Compound, Space group, Case, Theory, Remark, Result
tetragonal MoSi2, I4/mmm, "disorder due to antisite defects, LRO parameter η = 0.50 (η = 1 perfectly ordered, η = 0 random), spins initialized parallel", DFT (PBEsol), "the lattice partly rebuilt itself on relaxing; a cell changed shape, which a film might not allow; relaxed without spin", smallest nearest-neighbour separation between molybdenum atoms 2.41 Å; minimum interatomic distance r_min for Mo-Si pairs 2.35 Å; smallest nearest-neighbour separation between silicon atoms 2.29 Å
amorphous Ga-Zn oxide (Ga:Zn = 1:2), -, "O atom (bonded to 2 Ga and 1 Zn; 3.64 Å from the defect) at an O vacancy (charge 0; the missing O was bonded to 4 Zn; nearest metals Zn at 1.4 Å, Zn at 1.4 Å, Zn at 1.7 Å, Zn at 3.1 Å and Zn at 3.4 Å)", LAK on r²SCAN geometries, "such values missed their lab check; a learned potential made the glass; the sign means little, as η is near 1", ¹⁷O NMR quadrupolar coupling parameter C_Q -4.16 MHz
ZB GaAs, -, "pair made of substitutional Si on the As site and a Ga-site vacancy, N↑ − N↓ equivalent to 0 μB at q = 0 and 1 μB at q = -1", DD-r²SCAN, "it has rearranged away from the named sites; the same atoms are lower as another defect; one charge is never the lowest (negative U); one vibration describes it poorly; such barriers missed their lab check, and real ones can be far lower", classical barrier for electron capture at charge state 0 (configuration-coordinate diagram) 0.13 eV
α-cristobalite SiO2(101) with 4.9 single silanols per nm², -, "etch step (*NH)SiF2(CH3) + HCl(g) → *NH2 + SiClF2(CH3)(g) (HCl breaking the last Si-N back bond), 1.63 nm² cell", rev-vdW-DF2//r²SCAN+rVV10, r2SCAN+rVV10 missed its lab check on barriers; a higher saddle may lie on the way; the saddle covers only a later part of the step, "forward barrier from the adsorbed state 0.38 eV; transition-state energy minus the sum of the isolated reactant energies 0.08 eV; overall energy barrier (largest increase from any state to a subsequent one, including desorption) 0.44 eV"
amorphous Ga-Zn oxide (Ga:Zn = 5:1), -, "O atom (bonded to 4 Ga; 2.93 Å from the defect) at an O vacancy holding two H (charge +2; as one H on metal and a hydroxyl; the missing O was bonded to 3 Ga; nearest metals Ga at 1.9 Å, Ga at 2.0 Å, Ga at 2.1 Å, Zn at 3.0 Å and Ga at 3.1 Å)", DFT (r2SCAN), "not checked against measurements; a learned potential made the glass; without the cell's charged background, about 0.2 eV higher per unit of positive charge; with the core hole its sign may differ", "initial-state ΔBE(O 1s) vs. the O mean in the defect-free film 0.34 eV; O 1s binding energy shift in the initial-state approximation, relative to the same atom without the defect 0.01 eV"
a 5-atom Co cluster on bare hexagonal La2O3(0001), -, "lowest form found, unreacted with the surface", rev-vdW-DF2, the same calculation in r2SCAN+rVV10 missed its lab check, binding energy per atom relative to isolated adatoms (positive = bound) 1.86 eV; dissociation energy for loss of one atom as an isolated adatom 2.09 eV; formation energy per atom relative to the bulk metal 1.82 eV; average energy per atom needed to remove all atoms of the cluster from the surface to vacuum as free atoms 3.35 eV; dissociation energy into adsorbed 3-atom and 2-atom clusters 2.24 eV
h-BN, P63/mmc, "C on N's site next to interstitial H, at the measured lattice, charge -1, spin 1/2, about C3v symmetry, nucleus: N with 3 B at 1.43 to 1.45 Å, 3.02 Å from the atom with the most spin, mean of 6 alike", r²SCAN on HSE06 geometries, this charge is never the stable one, ¹⁴N quadrupole coupling constant e²qQ/h -0.35 MHz; ∫(ρ↑ − ρ↓) dV over the atom's Voronoi cell 0.000 electrons
hexagonal MoC, P-6m2, "W diffusing by the vacancy mechanism, substitutional on the Mo site, paired with a Mo vacancy, chemical potentials limited by the elemental phases or spontaneous vacancy formation, competing compounds neglected", RPBE on r²SCAN geometries, the same calculation in r2SCAN missed its lab check; diffusion in real samples may be far faster, diffusion activation energy at the equilibrium vacancy concentration under Mo-rich conditions 8.88 eV; diffusion activation energy at the equilibrium vacancy concentration under C-rich conditions 8.51 eV
HfZrO4, P21, "interstitial Co, an ordered alloy", hybrid DFT (HSE06), a lower state may be missing; this method missed its lab check on levels, "PL FWHM (300 K, electron capture, initial charge +2) 0.63 eV"
amorphous In-Ga-O with In:Ga = 1:2, -, "Ga atom (bonded to 5 O; 2.23 Å from the defect) at an O vacancy (charge +2; the missing O was bonded to 1 In and 2 Ga; nearest metals Ga at 2.1 Å, Ga at 2.2 Å, In at 2.9 Å, In at 3.3 Å and Ga at 3.4 Å)", HSE06 on r²SCAN geometries, such values missed their lab check; a learned potential made the glass, ⁷¹Ga NMR quadrupolar coupling parameter C_Q 11.1 MHz
cubic diamond (C), -, "pair made of a substitutional Ge impurity and a native C interstitial, charge +1, spin 1/2, about C1 symmetry, nucleus: C with 3 C at 1.39 to 1.50 Å and 1 Ge at 1.82 Å, 2.13 Å from the atom with the most spin", DD-PBE0 on HSE06 geometries, -, "isotropic HFCC for ¹³C 72.5 MHz; dipolar part of the ¹³C hyperfine interaction, (A∥ − A_iso)/2 9.22 MHz; ∫(ρ↑ − ρ↓) dV over the atom's Voronoi cell 0.071 electrons"
"Si3H8(ads) → SiH3SiHSiH3(ads) + H(ads) on C54 TiSi2(111) (Si termination, N(CH3)2 precoverage 3.7 nm⁻²)", -, periodic surface cell of 1.36 square nanometres, r²SCAN+rVV10//rev-vdW-DF2, "the same calculation in rev-vdW-DF2 missed its lab check on clean surfaces' barriers; the layer rearranges into a higher form than its reference, and a lower one may exist; any barrier to entering the layer is left out", "apparent activation barrier, referenced to the gas-phase reactant 0.13 eV"
amorphous In-Ga-O with In:Ga = 1:5, -, "O atom (neighbours Ga at 1.89 Å (which has 4 O), Ga at 1.92 Å (5 O), Ga at 2.07 Å (4 O); 2.68 Å from the defect) at an O vacancy with one H 3.3 Å away (charge 0; as H on metal; the missing O was bonded to 3 Ga; the metals nearest to the vacant site are Ga at 1.4 Å, Ga at 1.8 Å, Ga at 2.2 Å, Ga at 3.2 Å and Ga at 3.6 Å)", DFT (r2SCAN), a learned potential made the glass; this form is never the stable one in HSE06, spin-up minus spin-down s-electron count in the atomic PAW sphere 0.009 electrons; p-electron spin moment of the atom within its PAW sphere 0.052 electrons
m-HfO2(010) with TiN(001) top and bottom electrodes and 7.5 additional O atoms per nm², -, N atom (bonded to 5 Ti at 2.01 to 2.20 Å; 2.9 Å from the defect's centre; 2.5 Å into the electrode from the electrode's outer plane) at interstitial O (2.4 Å into the electrode from the electrode's outer plane) in a stack, LAK ΔSCF on r²SCAN geometries, atoms' shifts narrowly missed their lab check; one small model of the interface; includes a wider rearrangement of the stack, N 1s BE shift vs. the same atom without the defect -0.20 eV
amorphous InGaZnO4, -, "reaction In-O + H2 → In-H + H-O of one molecule with one In-O bond, at one 2.09 Å bond picked for a low transition state, with the attacked In bonded to 5 O, and the leaving O to 1 Zn and 2 In at angles of 93° and 132° to the bond", r²SCAN on r²SCAN+rVV10 geometries, not checked against measurements; a learned potential made the glass; other bonds change too; the search is unsure in glasses with a metal; includes a lasting rearrangement of the glass, initial-state energy (molecule next to the bond) referenced to the free gas and the bare glass 0.47 eV
"hydroxylated bixbyite In2O3(111), with 3.4 bridging OH per nm²", -, "reaction OH* + AcOH → OAc* + H2O (surface group's replacement), 1.78 nm² cell", HSE06-D3(BJ)//r²SCAN+rVV10, not checked against measurements; no saddle was found; the barrier from the intact adsorbed state is unknown; the product isn't quite the equation's, overall energy barrier including desorption (largest rise from any state to a later one) 0.69 eV